We ran r2SCAN on NiCN2 in R-3m (remark: doubtful: two programs disagree under PBEsol) and found that its calculated band gap E_g is 1.49 eV.

When MnCr2 in Cmcm (-1.6% biaxial strain in the (010) plane) is calculated with WC, the calculated band gap E_g is 0.00 eV.

When MoCs2OBr5 in I4mm is calculated with PBEsol+U (remark: doubtful), the conduction-band effective mass is 3.89 m_0.

When Zn2Cd3S2Te3 in Imm2 is calculated with PBEsol, the G_H is 19.13 GPa, the Hill Young's modulus E_H is 51.07 GPa, the frequency of the highest optical mode at Γ in the computed cell is 292.2 cm-1, the alloy formation enthalpy from the Imm2 parent compounds Cd5S2Te3 and Zn5S2Te3 is -2.610 meV atom⁻¹, the Poisson's ratio ν_H in the Hill approximation is 0.335 and the v_L (polycrystal) is 3.738 km s⁻¹.

We ran PET-OMAD-S (machine-learned potential) on SrMg2SbBi in P3m1 (remark: without LO-TO splitting) and found that its top zone-centre optical mode is 227 cm-1.

When SnNbS2Se2 in P-6m2 (at 1.5 GPa) is calculated with TASK, the density of states N(E) averaged over approximately E_F ± 0.2 eV is 0.596 states/eV per atom.

We ran PBEsol on Pd2Ta in Immm (+1.2% biaxial strain in the (001) plane) (remark: doubtful: the average over energy may be far from the value at the Fermi level itself, and can even change the other way) and found that its density of states N(E) averaged over approximately E_F ± 0.2 eV is 0.597 states/eV per atom.

We ran LDA on CuY2La in P4mm and found that its ΔE_f is -0.03 eV/atom.

When Al2Te3 in Cc is calculated with TPSSh, the calculated band gap E_g is 2.17 eV. Measurements on Al2Te3 (phase not stated) find a band gap of 2.4 eV.

We ran BEEF-vdW on Zn4Se2STe in Pm (remark: doubtful: it relaxed to a cell whose proportions differ from the given one's by over 8%) and found that its conduction-band effective mass is 0.32 m_0.

When InGa3Al2P6 in P3m1 is calculated with r2SCAN, the conduction-band effective mass is 0.35 m_0.

When VHfO4 in I4_1md is calculated with PBEsol, the mean atomic volume is 11.0 Å³ per atom.

When CSi9 in I-4 is calculated with PET-OMAD-S (machine-learned potential), the stiffness matrix element C44 is 79.47 GPa, the Poisson's ratio ν_H in the Hill approximation is 0.242, the H_V (empirical estimate) is 9.861 GPa, the v_L (polycrystal) is 8.743 km s⁻¹, the polycrystalline transverse sound velocity is 5.102 km s⁻¹ and the Debye temperature (elastic) is 648.6 K.

We ran HSE06 on CuMgBaAs2 in I-4m2 (remark: doubtful: it relaxed to a cell whose proportions differ from the given one's by over 8%) and found that its density of states N(E) averaged over approximately E_F ± 0.2 eV is 0.416 states/eV per atom, its G_H is 28.29 GPa, its Hill Young's modulus E_H is 71.87 GPa, its stiffness matrix element C11 is 112.0 GPa, its stiffness matrix element C12 is 22.00 GPa and its stiffness matrix element C13 is 36.77 GPa.

We ran PET-OMat-S (machine-learned potential) on Ca3S2BrCl in Cm (remark: without LO-TO splitting) and found that its top zone-centre optical mode is 274 cm-1.

We ran LDA on Sr2ZnCdO2Se2 in Cm (remark: doubtful: it includes the strain energy of another functional's geometry) and found that its ΔE_f is -1.81 eV/atom.

When Hf2PS2 in R-3m is calculated with HISS+SOC, the density of states N(E) averaged over approximately E_F ± 0.2 eV is 0.251 states/eV per atom.

We ran PET-OMat-S (machine-learned potential) on Al3Co in P6_3/mmc (remark: without LO-TO splitting) and found that its top zone-centre optical mode is 385 cm-1.

We ran HSE06 on Rh6La2BC in Fm-3m (on the lattice of Sm2Rh6BC) and found that its density of states N(E) averaged over approximately E_F ± 0.2 eV is 0.278 states/eV per atom.

When inverse Heusler CoTi2Si is calculated with PBEsol, the density of states N(E) averaged over approximately E_F ± 0.2 eV is 0.373 states/eV per atom, the mean magnitude of the group velocity on the Fermi surface is 1.327 10⁵ m/s, the spin polarization around the Fermi energy is 26.36 % and the maximum local spin moment is 1.388 μ_B.

We ran PBEsol on HIrS2 in P3m1 and found that its bulk modulus K is 49 GPa.

When BiGaZn2O6 in R3 is calculated with RPA@r2SCAN, the ΔE_f is -1.50 eV/atom.

When InGaP2 in P3m1 (at 1 GPa) is calculated with PET-OMat-S+D3(BJ) (machine-learned potential), the mean atomic volume is 22.5 Å³ per atom.

We ran PBEsol on ScWB2 in Amm2 and found that its bulk modulus K is 226 GPa.

We ran PBEsol on TiSi3O8 in Cmmm (remark: without LO-TO splitting) and found that its top zone-centre optical mode is 897 cm-1.

We ran HSE06 on Ga2InBN4 in R3m and found that its calculated lowest direct bandgap is 2.099 eV.

When Tl2S in P-3m1 (on the lattice of Tl2Se) is calculated with HSE06, the calculated band gap E_g is 0.74 eV. As measured, unstrained Tl2S (R-3) has a band gap of 1.2 eV.

When Ag3Na3Sb2 in R-3m (+1% uniaxial strain along [0001]) is calculated with HSE06, the unit-cell edge length a is 5.762 angstrom, the length of lattice vector c is 22.24 angstrom, the volumetric mass density is 4.954 g/cm3, the mean nearest-neighbour distance is 2.981 angstrom, the shortest Sb nearest-neighbour distance is 2.740 angstrom and the maximum first-shell Sb–neighbour separation r_max is 2.740 angstrom.

When AlCdCuS3 in Cm (+2% biaxial strain in the (001) plane, other dimensions held) is calculated with DSH, the calculated band gap E_g is 2.54 eV.

We ran rev-vdW-DF2 on CuAuBa2 in P4/mmm and found that its density of states N(E) averaged over approximately E_F ± 0.2 eV is 0.901 states/eV per atom.

When LiSePS in Pm is calculated with r2SCAN, the bulk modulus K is 32 GPa.

When RuOsBaO6 in P312 is calculated with r2SCAN, the density of states N(E) averaged over approximately E_F ± 0.2 eV is 0.554 states/eV per atom.